Simulation summary

| compound | system | functional | remark | result |
|---|---|---|---|---|
| indium zinc oxide (amorphous, 2 In per 1 Zn) | hydroxyl's H at interstitial H (charge -1; with two electrons trapped on metals) | r²SCAN | such values missed their lab check, which had only other elements; a learned potential made the glass; most sites may ionize in a larger cell; some sites aren't minima in HSE06; most sites include a lasting rearrangement of the glass; most sites are probably less stable than at charge +1 | mean magnitude of the ²H quadrupolar coupling constant C_Q over 33 sites 0.248 MHz; unsigned quadrupolar coupling C_Q of the ²H nucleus, lowest value among 33 sites 0.196 MHz; ²H quadrupole coupling e²qQ/h (C_Q), largest magnitude among 33 sites 0.306 MHz; standard deviation (1σ) of the magnitude of the ²H quadrupolar coupling constant C_Q over 33 sites 0.027 MHz; ²H NQCC magnitude abs(C_Q), averaged over the 6 sites where its O is bonded to 2 In 0.250 MHz; site-averaged ²H NMR quadrupolar coupling magnitude C_Q (7 sites whose oxygen is bonded to 2 indium and 1 zinc neighbours) 0.248 MHz |
| amorphous In-Ga-Zn oxide (In:Ga:Zn = 1:3:6) | H on metal at interstitial H (charge -1) | HSE06 on r2SCAN geometries | such values missed their lab check, which had only other elements; a learned potential made the glass; some sites include a lasting rearrangement of the glass; most sites probably have a lower form | size of the quadrupole coupling C_Q of ²H, mean over the 14 sites where it's bonded to 2 Zn 0.057 MHz |
| amorphous In-Ga-Zn-O (In:Ga:Zn = 4:1:1) | hydroxyl's H at an O vacancy holding two H (charge +2) | HSE06 on r2SCAN geometries | such values missed their lab check, which had only other elements; a learned potential made the glass; some sites aren't minima in HSE06; some sites include a lasting rearrangement of the glass | mean magnitude of the ²H quadrupolar coupling constant C_Q over 7 sites 0.235 MHz; unsigned quadrupolar coupling C_Q of the ²H nucleus, lowest value among 7 sites 0.165 MHz; ²H quadrupole coupling e²qQ/h (C_Q), largest magnitude among 7 sites 0.302 MHz; standard deviation (1σ) of the magnitude of the ²H quadrupolar coupling constant C_Q over 7 sites 0.051 MHz |
| InGaZnO4 in a low-density amorphous state at 4.75 g/cm³ | H on metal at an O vacancy holding two H (charge 0) | r²SCAN | such values missed their lab check, which had only other elements; a learned potential made the glass; some sites include a lasting rearrangement of the glass | mean magnitude of the ²H quadrupolar coupling constant C_Q over 20 sites 0.062 MHz; unsigned quadrupolar coupling C_Q of the ²H nucleus, lowest value among 20 sites 0.030 MHz; ²H quadrupole coupling e²qQ/h (C_Q), largest magnitude among 20 sites 0.095 MHz; standard deviation (1σ) of the magnitude of the ²H quadrupolar coupling constant C_Q over 20 sites 0.018 MHz; mean abs(C_Q) of ²H over 5 sites coordinated by 1 Ga and 1 Zn 0.074 MHz; size of the quadrupole coupling C_Q of ²H, mean over the 3 sites where it's bonded to 2 In 0.052 MHz |
| amorphous Ga-Zn oxide (Ga:Zn = 2:1) | H on metal at an O vacancy holding two H (charge +2) | r²SCAN | such values missed their lab check, which had only other elements; a learned potential made the glass; some sites include a lasting rearrangement of the glass | mean magnitude of the ²H quadrupolar coupling constant C_Q over 8 sites 0.074 MHz; unsigned quadrupolar coupling C_Q of the ²H nucleus, lowest value among 8 sites 0.057 MHz; ²H quadrupole coupling e²qQ/h (C_Q), largest magnitude among 8 sites 0.093 MHz; standard deviation (1σ) of the magnitude of the ²H quadrupolar coupling constant C_Q over 8 sites 0.012 MHz; size of the quadrupole coupling C_Q of ²H, mean over the 4 sites where it's bonded to 2 Ga 0.067 MHz; mean abs(C_Q) of ²H over 4 sites coordinated by 1 Ga and 1 Zn 0.081 MHz |